We ran r²SCAN on NaSrSb in P63/mmc and found that its mass per unit volume is 4.11 g/cm³, its energy above the convex hull of competing phases is 65 meV atom⁻¹ and its atomization energy per atom is 2.77 eV/atom. When Na13Ca3C2P2 in P4/mmm is calculated with r²SCAN, the volume per atom is 33 Å³/atom. We ran r2SCAN+rVV10 on LaAg(IO3)4 in Cc and found that its computed band gap Eg is 2.8 eV. We ran r²SCAN on ThBeSi3 in I4mm and found that its computed band gap Eg is 0.0 eV.